At the HSE06 level, the (11-20) surface of RbLiHgF6 in P312 (10.8 Å film) shows an ionization potential (IP) of 8.79 eV. According to HSE06, the (101) facet of MgTaN2 in I41/amd, No. 141 (slab thickness = 11.5 Å) has a calculated band-gap energy of 0.00 eV.